DFT results

According to HSE06 on r2SCAN geometries, an O atom (neighbours In at 2.07 Å (which has 4 O), Zn at 2.21 Å (5 O), In at 2.27 Å (5 O), In at 2.30 Å (4 O); 2.76 Å from the defect) at an O vacancy (charge +1; the missing O was bonded to 1 In, 1 Ga and 1 Zn; nearest metals In at 2.3 Å, Zn at 2.3 Å, Ga at 2.6 Å, Zn at 3.2 Å and Zn at 3.4 Å) in low-density amorphous InGaZnO<sub>4</sub> (5.53 g/cm³) (remark: a learned potential made the glass; it may ionize in a larger cell) has a s-projected atomic spin population (PAW sphere) of 0.012 electrons and a p component of the local spin magnetization in the PAW sphere of 0.065 electrons.
At the ωB97X-D3(BJ) level, gaseous AlCl(OMe)⁻ (singlet, anion of: chloro(methoxo)aluminium) shows a distance between Al and Cl of 2.335 Å, a distance between Al and O of 1.763 Å and an angle between the Al–Cl and Al–O bonds of 99 degrees.
At the rev-vdW-DF2 level, the band of the bend of SiH bonded to three Si (4 modes per cell) at the reacting site before the step Si-H* + SiMe3Cl → Si-SiMe3* + HCl on 2×1-reconstructed (100) face of silicon with one hydrogen atom chemisorbed on every dimer atom (1.2 nm² surface cell) shows an intensity-weighted average harmonic wavenumber of 592 1/cm.
According to HSE06, HfO<sub>2</sub> (Pca2₁) doped with Sn at 18.8% of the cation sublattice (fully relaxed Hf<sub>26</sub>Sn<sub>6</sub>O<sub>64</sub> supercell, one special quasi-random structure) (remark: not checked against measurements) has an orientationally averaged ε<sub>∞</sub> of 4.34.
According to r2SCAN, the complex of two titanium atoms replacing two aluminum atoms in nickel monoaluminide (NiAl) (Pm-3m) (CsCl structure, 108-atom host supercell, relaxed distance 2.95 Å, ideal site distance 2.86 Å, 4 common host neighbors) has a change in relaxation volume upon pair formation of 0.4 Å3, a greatest distance moved by a host atom of 0.03 Å, a Ti Bader charge of 1.38 e, a minimum Ti-Ni distance of 2.47 Å and an offset Δr(Ti) from the lattice site of 0.04 Å.
According to DD-PBE0 + transition-state theory with r2SCAN prefactors, interstitial H in amorphous In-Ga-Zn oxide (In:Ga:Zn = 3:1:1) (168-atom sample no. 5) (remark: a learned potential made the glass; the activation energy is too high, to judge by measurements; the highest saddle's energy is only estimated) has an Arrhenius E<sub>a</sub> of defect diffusivity D, charge +1, 100–400 °C of 1.30 eV and an Arrhenius pre-exponential of the diffusivity as log10(D<sub>0</sub> in cm²/s), q = +1, T = 100–400 °C of -0.6.
According to r2SCAN, the point defect Si<sub>Al</sub> in GaAl<sub>7</sub>N<sub>8</sub> (Cm) (alloy with ordered site occupancy, 4b crystallographic site with 4 adjacent nitrogen atoms, 1.89 Å away on average) has a number of unpaired spins in charge state +1 of 0.0 and a number of unpaired spins in charge state 0 of 1.
According to r2SCAN+rVV10, wurtzite Al<sub>0.67</sub>Sc<sub>0.33</sub>N with silicon substituted on 6.25% of cation sites and a compensating cation-vacancy concentration of 2.08% of cation sites (stress-free, single Al<sub>28</sub>Sc<sub>16</sub>Si<sub>3</sub>N<sub>48</sub> special quasirandom structure, collective polarization reversal through the hexagonal-BN-like intermediate) has an average relative displacement of anions and cations on polarization reversal of 1.062 Å and an effective charge per anion over the polarisation reversal path of -3.01 e.
At the LC-ωPBE-D3(BJ)/SMD//B3LYP-D4 level, HF<sub>2</sub>⁻-mediated Mo–O bond scission in the MoO<sub>3</sub> model cluster MoO<sub>2</sub>(OH)-OMoO<sub>2</sub>OH in water (3 additional explicit H₂O, etchant at 1 mol L⁻¹, path starting with binding of the new group at the metal center) (remark: this method missed its lab check; rough, as its top isn't a saddle; the metal has fewer neighbors than in many solids, so may react far more easily than its film; the metal may hold too few waters; ωB97M-V's barriers on metals are below measured ones; forms with a further bridge, which can be much lower, were left out) shows a free energy of activation ΔG<sub>act</sub> (25 °C, max. rise from reactants or any prior minimum) of 35.3 kJ/mol and a per-bond log10 TST rate (rate in s⁻¹) for 1 M etchant at T = 25 °C of 6.6.
At the LAK with a full core hole on r2SCAN geometries level, an O atom (neighbours Ga at 1.89 Å (which has 4 O), Ga at 1.90 Å (4 O), Ga at 1.91 Å (4 O)) in amorphous indium gallium zinc oxide with an atomic ratio of In:Ga:Zn = 1:3:6 (melt-quench model no. 4, without defects, 1 eV smearing, energy calibration from the experimental ZnO peak position) (remark: such values missed their lab check; a learned potential made the glass) shows an O K-edge XANES onset energy at σ = 0.25 Mb of 532.98 eV, an O K-edge XAS intensity-weighted average energy (IWAE, 528–548 eV) of 538.58 eV and a photon energy at the only peak of the oxygen K-edge X-ray absorption spectrum of 535.3 eV.
According to r2SCAN ΔSCF on r2SCAN+rVV10 geometries, an N atom (bonded to 2 C and Si, and to Rh of the surface) of intact adsorbed SiMe3(NMe2) on bare Rh(111) (coverage 1.01 per nm²) (remark: not checked against measurements) has a N 1s binding energy plus the adsorbate-free surface's work function, minus the 1s binding energy of N bonded to 2 C and one Si in gas-phase Me3SiNMe2 of 0.66 eV, a ΔBE_initial(N 1s) vs. N bonded to 2 C and Si in Me3SiNMe2(g), with Φ of the adsorbate-free surface added of 3.28 eV and a N 1s XPS shift, final-state part (ref. N bonded to 2 C and 1 Si in SiMe3(NMe2) gas, Φ of adsorbate-free surface added) of -2.62 eV.
At the r2SCAN level, the point defect P<sub>i</sub> in cubic calcium difluoride (remark: this charge state isn't settled) shows a shortest P–F separation, defect charge +5 of 1.60 Å, a shortest P–F separation, defect charge +3 of 1.66 Å, a shortest P–F separation, defect charge +2 of 1.86 Å, a shortest P–F separation, defect charge +1 of 1.98 Å, a shortest P–F separation, defect charge 0 of 1.91 Å and a shortest P–F separation, defect charge -1 of 1.86 Å.